[HSE06 with spin-orbit coupling] PbHg₂SeS₂ (C2): spin splitting at the valence edge in HSE06 = 36 meV, valley splitting of the valence edge in HSE06 = 0.000 meV